Simulation summary

When monoclinic Sc6Zn6SnPb2 in C2/m (at 6 GPa) is calculated with DFT-PBEsol, the calculated Eg is 0.00 eV.